DFT results

bare Pt(111) surface, ordered monolayer of the phosphonic acid C11H26NO3P (R-PO(OH)2 → RPO3H* + ½ H2, R = 11-aminoundecyl), Γ = 5 molecules nm⁻², 1/cell
functional: optB88-vdW on rev-vdW-DF2 geometries
remark: not checked against measurements; noisy by about 0.05 eV
work function of the uncoated surface: 5.99 eV

SiH3CH3* → CH3* + SiH3* on I-precovered, Si-terminated TaSi2(10-12) (6.5 I/nm²), lateral cell area: 1.53 nm²
functional: rev-vdW-DF2
remark: not checked against measurements; the surface itself rearranges; an adsorbed state may be short-lived; the layer rearranges into a higher form than its reference, and a lower one may exist; the search may have missed a lower arrangement of the layer
reaction energy (each species adsorbed separately): 1.41 eV

adsorbed Al(CH3)2Cl on Al-terminated NiAl(100)
functional: r2SCAN+rVV10//rev-vdW-DF2
remark: the same calculation in rev-vdW-DF2 missed its lab check on binding energies
harmonic free energy of adsorption at 10 Pa (200 °C): -0.80 eV
harmonic free energy of adsorption at 10 Pa (300 °C): -0.52 eV
harmonic free energy of adsorption at 10 Pa (400 °C): -0.25 eV

monoclinic (P21/c) Hf0.5Zr0.5O2 with Ba on 6.25% of the cation sites and compensating vacancies on 3.12% of the O sites, clamped to the polar phase's (001) plane at -2% biaxial strain, in its own lowest orientation, one quasi-random Hf15Zr15Ba2O62 cell
functional: r2SCAN
remark: not checked against measurements
energy relative to the polar Pca21 film: -20.0 meV per formula unit

reaction Ta(CH3)3Cl2* + Al* → Ta(CH3)3Cl* + AlCl* on Al-terminated Al3Ta(110) precovered with 17.2 Al per nm², lateral cell area: 1.4 nm²
functional: rev-vdW-DF2
remark: this method missed its lab check on clean surfaces' barriers; a lower path, on which other bonds change too, may exist
activation barrier from the separately adsorbed reactants: 0.54 eV

freestanding Hf0.5Zr0.5O2 membrane with (101) faces and 6 cation layers, derived from the tetragonal P42/nmc polymorph, indexed on a 3.6 × 3.6 × 5.2 Å cell, Hf and Zr in alternate planes, 1×2 cell, bare, doped with 2 Y for Hf and 1 O vacancy per 90 Å² cell, dopants in the middle layers
functional: LDA on r2SCAN+rVV10 geometries
remark: not checked against measurements; its sign can depend on which middle layer the dopants took
change on doping in the vacuum-level step (face with the higher vacuum level before doping minus face with the lower vacuum level before doping): 0.05 eV

amorphous indium gallium oxide with an atomic In:Ga ratio of 1:5, Ga atom (bonded to 4 O at 1.85 to 1.91 Å), undefected host, quenched structure no. 8
functional: r2SCAN with semicore states
remark: such values missed their lab check; a learned potential made the glass
quadrupole coupling C_Q of ⁷¹Ga: 22.1 MHz

hydroxylated (0001) surface of α-Al2O3 with a bridging OH density of 15.3 nm⁻², C atom (in a molecule with no bond to the surface; bonded to 2 H, O and C; one of 3 alike) of intact adsorbed (3-aminopropyl)triethoxysilane, surface coverage 0.73 nm⁻²
functional: PBEsol ΔSCF on r2SCAN+rVV10 geometries
remark: its lab check passed, but had no case like this
core-level C 1s binding energy (from the vacuum level of the adsorbate-free surface, calibrated to one measured line): 291.31 eV

amorphous SiO2 surface model (OH coverage = 4.1 nm⁻²), band of the bend of OH bonded to Si (mixed with the bend of OH bonded to Ru and Si; Si-O stretch of OH bonded to Si; the higher in wavenumber of 2 such; one mode per cell) at the reacting site before the step O-H* + O-Ru(C5H5)* → (O)2Ru* + CpH (earlier: RuCp2 binds at O-H and loses Cp as CpH), A_cell = 1.5 nm²
functional: r2SCAN+rVV10
remark: not checked against measurements; one small patch, and a learned potential made the glass
infrared intensity (per cell, field normal to the surface): 1.4 km/mol

TiAl3 (I4/mmm), vacancy-mediated migration of rhodium, initial configuration Rh on Al site plus V(Al), ground-state pair has Rh shifted to the Ti site
functional: optB86b-vdW on r2SCAN geometries
remark: not checked against measurements; activation energies built on it missed their lab check
migration barrier (within the (001) plane): 1.36 eV
upper bound on the migration barrier (in all three dimensions): 1.90 eV
top of the highest hop in which the guest moves (above the lowest guest-vacancy pair): 1.36 eV

HfO2(-111) (monoclinic, clean surface), Pt atom (bonded to 8 C) of intact adsorbed Pt(MeCp)Me3, surface coverage 0.76 nm⁻²
functional: PBEsol ΔSCF on r2SCAN+rVV10 geometries
remark: its lab check passed, but had no case like this; its calibration, in a metal, may not carry over; less sure for a transition metal in a compound
core-level Pt 4f7/2 binding energy (from the vacuum level of the adsorbate-free surface, calibrated to one measured line): 78.71 eV

amorphous phase of In-Ga-Zn-O with 1:2:1 cation stoichiometry, Zn atom (bonded to 5 O; 3.85 Å from the defect) at interstitial H (charge +1; as a hydroxyl; nearest metals Ga at 2.4 Å, Ga at 2.5 Å, Zn at 2.9 Å, In at 3.1 Å and Ga at 3.2 Å)
functional: HSE06 on r2SCAN geometries
remark: such values missed their lab check; a learned potential made the glass
quadrupole coupling C_Q of ⁶⁷Zn: -13.4 MHz

amorphous indium gallium oxide with an atomic In:Ga ratio of 2:1, In atom (with a share of the trapped electrons; neighbours O at 2.13, 2.16, 2.19, 2.35 and 2.37 Å; nearest metal In at 3.14 Å; 1.92 Å from the defect) at an O vacancy (charge 0; the missing O was bonded to 4 In; nearest metals In at 1.7 Å, In at 1.9 Å, In at 2.3 Å, In at 2.4 Å and Ga at 3.5 Å)
functional: HSE06 on r2SCAN geometries
remark: such values missed their lab check, which had only other elements; a learned potential made the glass; it may ionize in a larger cell
quadrupole coupling C_Q of ¹¹⁵In: 234 MHz
field-gradient asymmetry η: 0.57

HfZrO4 (Pc), hafnium vacancy, N↑ − N↓ equivalent to 1 μB at q = -1 and 0 μB at q = -2
functional: HISS
remark: the host also self-traps holes; from an extrapolated curve; such barriers missed their lab check, and real ones can be far lower
classical capture barrier from the configuration-coordinate curves (hole capture at charge -2): 0.10 eV

unfunctionalized MgO(100), ordered monolayer of the amine C6H7N (R-NH2 → RNH2*, R = phenyl), Γ = 3.79 molecules nm⁻², 2/cell
functional: rev-vdW-DF2
remark: this kind of calculation missed its lab check
monolayer thickness (from the uncoated surface's top atom to the molecules', not counting H): 5.4 Å

a free-standing (100) film of 6 cation layers cut from cubic (Fm-3m) ZrO2, with 2 H2O taken up on each face per 26 Å² cell
functional: r2SCAN+rVV10
remark: not checked against measurements; the film left that phase as it relaxed, and what it became depends on the search; sensitive to the arrangement of H
magnitude of the difference between its faces' vacuum levels: 0.04 eV

Hf at the Σ17 (530)/[001] STGB of body-centered cubic Mo, 1 solute atom per 0.87 nm²
functional: RPBE
remark: the same calculation in r2SCAN missed its lab check
segregation energy from a substitutional site in bulk Mo (negative if bound) (most stable site): -0.50 eV

amorphous indium zinc oxide with an atomic In:Zn ratio of 2:1, In atom (bonded to 6 O; to 5 O without the defect; 2.50 Å from the defect) at interstitial H (charge -1; as a hydroxyl; nearest metals Zn at 2.3 Å, In at 2.5 Å, In at 2.7 Å, In at 2.8 Å and In at 2.9 Å)
functional: r2SCAN
remark: such values missed their lab check, which had only other elements; a learned potential made the glass; it may ionize in a larger cell; metals trap two of the electrons, and in HSE06 such forms are almost never as stable as charge +1; the sign means little, as η is near 1
quadrupole coupling C_Q of ¹¹⁵In: 175 MHz
field-gradient asymmetry η: 0.97

wurtzite GaN (P63mc), B on Ga's site next to Cd on Ga's site, charge 0, spin 1/2, about C1 symmetry, nucleus: Cd with 4 N at 2.14 to 2.35 Å, part of the defect, 2.35 Å from the atom with the most spin
functional: r2SCAN on HSE06 geometries
net spin on the atom (in its Voronoi cell): 0.036 electrons

short-circuited CoSi2(001)/Hf0.5Zr0.5O2(001)/CoSi2(001) capacitor with a ferroelectric Pca2_1 film and Si-terminated electrodes, 8 cation planes thick, ordered alloy, fluorite-type CoSi2 strained to fit the film, abrupt single-domain model, polarization counted from cubic fluorite, with 1/2 H added for each outermost cation at its top interface, polarized toward the top interface
functional: PBEsol on r2SCAN+rVV10 geometries
remark: the same calculation in HSE06 missed its lab check; the electrode is strained by up to 5.1%
electron barrier (interface that the polarization points away from): 1.21 eV
electron barrier (interface that the polarization points toward): 0.83 eV
hole barrier (interface that the polarization points away from): 2.80 eV
hole barrier (interface that the polarization points toward): 3.18 eV

clean Ir(111) surface, surface Ir atom (bonded to 9 Ir, and to Cl of the adsorbate; level with the adsorbate-free surface's top heavy atom; one of 6 alike) beside the adsorbed product of the step MoCl4* → MoCl3* + Cl* (earlier: MoCl5 dissociates at its bond to Cl), surface coverage 0.98 nm⁻²
functional: r2SCAN+rVV10
remark: the product may have lower forms
shortest bond length Ir-Ir: 2.66 Å
longest bond length Ir-Ir: 2.78 Å
bond length Ir-Cl (to the adsorbate): 2.44 Å

F-43m AlP host with tin incorporated at 3.12% of the aluminum lattice positions (7.6×10²⁰ cm⁻³), neutral dopants arranged periodically, fixed undoped r2SCAN cell, without spin-orbit interaction
functional: LAK on r2SCAN geometries
remark: not checked against measurements
number of free electrons per dopant: 1

perovskite BaTiO3 with 1 Bi for Ba and 1 Na for Ba in 8 formula units, lowest arrangement found, stress-free, space group Cm, pseudocubic axes a ≤ b ≤ c
functional: PBEsol
remark: the same calculation in r2SCAN+rVV10 missed its lab check; functionals give different space groups; the cell is polar, so this may be a frozen ferroelectric's response
soft-mode frequency along a: 53 cm-1
soft-mode frequency along b: 53 cm-1
soft-mode frequency along c: 167 cm-1
soft-mode share of the ionic permittivity along a: 0.35
soft-mode share of the ionic permittivity along b: 0.35
soft-mode share of the ionic permittivity along c: 0.32

Si (Fd-3m), interstitial H at the perfect 60° dislocation, Burgers vector 1/2⟨110⟩, line along ⟨110⟩, glide plane (111), core structure: glide set, with a 5/7 ring and its core atoms paired along the line, one defect per 15.4 Å of line
functional: r2SCAN
remark: this method missed its lab check
binding energy to the dislocation (positive if they attract, charge +1): 0.67 eV
binding energy to the dislocation (positive if they attract, charge 0): 1.10 eV

the third transition state in the aqueous cleavage of the Si-Si bond of SiF2-Si on an edge of a ten-atom cage cut from silicon and capped with H, as on a (100) face (a cluster model of silicon) by HF2⁻ with NH4⁺, 3 further explicit waters, etchant at 1 mol/L, its parts already together, associative path; at this point: Si-O forms and H transfer
functional: B3LYP-D4/C-PCM
Si-Si distance (bond to the leaving group): 5.868 Å
magnitude of the imaginary frequency: 715 cm-1

BN, B PKA, h-BN structure, bonded to 3 N, 192-atom cell, 0 K, r2SCAN+rVV10 lattice parameters, PKA direction [-0.54 -0.46 1 0.4] in four-index notation, 43° off-bond, 0.8 Å impact parameter on the B atom 5.0 Å ahead, individual trajectory, recoil energy 32.6 eV
functional: r2SCAN molecular dynamics
distance of the struck atom from its site (at 2.33 fs): 0.55 Å
distance of the struck atom from its site (at 3.29 fs): 0.75 Å
distance of the struck atom from its site (at 4.83 fs): 1.05 Å
distance of the struck atom from its site (at 7.09 fs): 1.46 Å
distance of the struck atom from its site (at 10.13 fs): 1.97 Å
distance of the struck atom from its site (at 15.65 fs): 2.81 Å

Ga7AlAs8 (F-43m), platinum atom occupying an aluminum lattice site, ordered alloy, elemental reference states for all atomic chemical potentials
functional: HSE06
remark: a hybrid suits this metal reservoir poorly; not checked against measurements
formation energy with Fermi level in mid gap: 2.27 eV
most stable charge with Fermi level in mid gap: 0.00 e
formation energy with Fermi level at valence band top (charge +1): 1.97 eV
formation energy with Fermi level at valence band top (charge 0): 2.27 eV
formation energy with Fermi level at valence band top (charge -1): 3.01 eV
formation energy with Fermi level at valence band top (charge -2): 4.31 eV

Rh (Fm-3m), randomly placed Nb atoms on Rh sites, 5.8 per 100 lattice sites
functional: r2SCAN on PBEsol geometries
rough share of the projected density of states at the Fermi level (on Rh): 98 %
rough share of the projected density of states at the Fermi level (on Nb): 2 %

amorphous In-Ga-Zn oxide (In:Ga:Zn = 3:2:1), O atom (bonded to 1 In, 2 Ga and 1 Zn; 3.32 Å from the defect) at an O vacancy (charge +2; the missing O was bonded to 2 In, 1 Ga and 1 Zn; nearest metals In at 2.5 Å, Zn at 2.5 Å, In at 2.6 Å, Ga at 3.1 Å and Ga at 3.1 Å)
functional: HSE06 on r2SCAN geometries
remark: such values missed their lab check; a learned potential made the glass; the sign means little, as η is near 1
quadrupole coupling C_Q of ¹⁷O: -2.67 MHz

H-terminated Ge(110) (one H per top Ge) with 0.7 O per nm² adsorbed, A = 1.36 nm² per surface cell
functional: RPBE//r2SCAN+rVV10
remark: r2SCAN+rVV10 missed its lab check on level shifts
shift of the vacuum level from the unmodified surface (against the potential deep in the slab): 0.15 eV

the gas-phase silylation Ni(tmeda)Cl2 + SiH4 → Ni(tmeda)(SiH3)Cl + HCl, tmeda: tetramethylethylenediamine
functional: ωB97X-D3(BJ)
Ni-Si distance (new bond in the first product): 2.22 Å
Ni-Si Mayer bond order (new bond in the first product): 0.95
Hirshfeld charge on the Ni in the first product: -0.04 e
H-Cl distance (new bond in the second product): 1.28 Å
H-Cl Mayer bond order (new bond in the second product): 0.99

NbN (P-6m2), germanium atom occupying a nitrogen lattice site
functional: r2SCAN
Bader charge of Ge: -0.87 e
magnetic moment of Ge: 0 μB
relaxation volume: 13.4 Å³
shortest Ge-Nb distance: 2.37 Å
shortest Ge-N distance: 2.93 Å